Calculated properties

In the lab, LiBr (Fm-3m) shows a density of 3.47 g/cm³ (given as specific gravity) and a cohesive energy of 614 kJ/mol (heats of formation). wurtzite LiBr was studied in r2SCAN+rVV10, where its density equals 2.94 g/cm³ and its cohesive energy equals 3.27 eV/atom.
Within r²SCAN, BaCuBi [P63/mmc] is found to have a density of 7.34 g/cm³, an energy above competing phases of 52 meV/atom, a cohesive energy of 3.41 eV/atom and a states at Fermi level of 0.03 per eV per atom.
Li2ZrBr4Cl2 [Fddd] was studied in r²SCAN, where its density equals 3.42 g/cm³ and its cohesive energy equals 3.69 eV/atom.
MnFeNiAs [Cmcm] was studied in r²SCAN, where its density equals 7.46 g/cm³, its energy above competing phases equals 67 meV/atom, its cohesive energy equals 4.10 eV/atom and its states at Fermi level equals 0.45 per eV per atom.
As measured, AlSmO3 (Pnma) has a density of 7.161 g/cm³ (perovskite, from unit-cell volume). orthorhombic AlSmO3 was studied in HSE06, where its density equals 7.18 g/cm³ and its energy above competing phases equals -21 meV/atom.
Measurements on BaSi2 (orthorhombic BaSi2 type, Pnma) find a density of 3.68 g/cm³. Within LAK, BaSi2 [Pnma] is found to have a density of 3.67 g/cm³, an energy above competing phases of 141 meV/atom and a states at Fermi level of 0.26 per eV per atom.
BaLaFe7 [R-3m] was studied in r²SCAN, where its density equals 7.06 g/cm³, its energy above competing phases equals 318 meV/atom, its cohesive energy equals 3.97 eV/atom and its states at Fermi level equals 0.52 per eV per atom.
Within r²SCAN, rhombohedral OsNi3O6 [R3, #146] is found to have a density of 7.76 g/cm³, an energy above competing phases of 30 meV/atom, a cohesive energy of 5.05 eV/atom and a states at Fermi level of 0.35 per eV per atom.
As measured, NaCN (cubic, Fm-3m) has a density of 1.596 g/cm³ (293 K). Within r²SCAN, orthorhombic NaCN [Imm2, #44] is found to have a density of 1.71 g/cm³, an energy above competing phases of 196 meV/atom and a cohesive energy of 4.78 eV/atom.
monoclinic YbSiH6 [C2/c, #15] was studied in PBE, where its density equals 5.10 g/cm³, its energy above competing phases equals 82 meV/atom, its cohesive energy equals 2.63 eV/atom and its states at Fermi level equals 0.03 per eV per atom.
KZn4P3 [R-3m] was studied in LAK, where its density equals 3.98 g/cm³ and its energy above competing phases equals -11 meV/atom.
tetragonal Rh2RbAs2 [I4/mmm, #139] was studied in r2SCAN+rVV10, where its density equals 6.63 g/cm³, its energy above competing phases equals -124 meV/atom, its cohesive energy equals 4.41 eV/atom and its states at Fermi level equals 0.29 per eV per atom.
rhombohedral Li2CdC2O6 [R-3, #148] was studied in r2SCAN+D4, where its density equals 3.66 g/cm³ and its energy above competing phases equals 30 meV/atom.
orthorhombic Re2YB2 [Fddd, #70] was studied in r²SCAN, where its density equals 10.78 g/cm³, its energy above competing phases equals 156 meV/atom, its cohesive energy equals 6.64 eV/atom and its states at Fermi level equals 0.46 per eV per atom.
Within r²SCAN, monoclinic HgLu2F8 [Cm, #8] is found to have a density of 8.53 g/cm³ and a cohesive energy of 5.06 eV/atom.
Within r²SCAN, cubic PtCo3N [Pm-3m, #221] is found to have a density of 11.77 g/cm³, a cohesive energy of 4.97 eV/atom and a states at Fermi level of 0.855 per eV per atom.
tetragonal TiCoPb2O6 [I4mm, #107] was studied in r2SCAN+U, where its density equals 7.66 g/cm³, its energy above competing phases equals 131 meV/atom and its states at Fermi level equals 0.38 per eV per atom.
orthorhombic TcMoF7 [Cmmm, #65] was studied in r2SCAN+U, where its density equals 4.25 g/cm³.
orthorhombic PaLiO3 [Pnma, #62] was studied in r²SCAN, where its density equals 8.68 g/cm³ and its cohesive energy equals 6.65 eV/atom.
When Mo2N (fcc, Fm-3m) is measured, the density is 9.46 g/cm³. Mo2N [P-31m] was studied in r²SCAN, where its density equals 9.35 g/cm³, its cohesive energy equals 5.66 eV/atom and its states at Fermi level equals 0.66 per eV per atom.
TiWO4 [C2/m] was studied in r²SCAN, where its density equals 7.65 g/cm³, its cohesive energy equals 6.69 eV/atom and its states at Fermi level equals 0.298 per eV per atom.
Within r²SCAN, PbBiO2F [P4/nmm] is found to have a density of 8.43 g/cm³, an energy above competing phases of 73 meV/atom and a cohesive energy of 3.90 eV/atom.
Within r²SCAN, monoclinic Ag3AsCl6 [P2_1/m, #11] is found to have a density of 4.00 g/cm³, an energy above competing phases of 24 meV/atom and a cohesive energy of 2.63 eV/atom.
monoclinic InMnCaO4 [P2_1, #4] was studied in r2SCAN+U+rVV10, where its density equals 5.57 g/cm³ and its energy above competing phases equals 38 meV/atom.
Within r²SCAN, BaSrV2O6 [P4/mmm] is found to have a density of 5.97 g/cm³, an energy above competing phases of 41 meV/atom, a cohesive energy of 6.02 eV/atom and a states at Fermi level of 0.29 per eV per atom.
Within r²SCAN, LiNbOsSn [F-43m] is found to have a density of 10.70 g/cm³, an energy above competing phases of -79 meV/atom and a cohesive energy of 5.21 eV/atom.
triclinic Si5Te8I2Br2 [P1, #1] was studied in r2SCAN+D4, where its density equals 4.17 g/cm³.
hexagonal AuLuSb [P6_3/mmc, #194] was studied in r²SCAN, where its density equals 11.44 g/cm³, its energy above competing phases equals 34 meV/atom, its cohesive energy equals 4.27 eV/atom and its states at Fermi level equals 0.05 per eV per atom.
cubic Pd2MnSc [Fm-3m, #225] was studied in r²SCAN, where its density equals 7.91 g/cm³, its energy above competing phases equals 14 meV/atom, its cohesive energy equals 4.58 eV/atom and its states at Fermi level equals 0.53 per eV per atom.
Within PBE, cubic Rh2NiO4 is found to have a density of 6.99 g/cm³, an energy above competing phases of 98 meV/atom, a cohesive energy of 4.75 eV/atom and a states at Fermi level of 0.62 per eV per atom.
orthorhombic GaCs3Cl6 [C222_1, #20] was studied in r2SCAN+rVV10, where its density equals 3.50 g/cm³, its energy above competing phases equals 80 meV/atom and its cohesive energy equals 3.29 eV/atom.
PaTi2O2 [Cmmm] was studied in r²SCAN, where its density equals 9.00 g/cm³, its cohesive energy equals 6.52 eV/atom and its states at Fermi level equals 0.568 per eV per atom.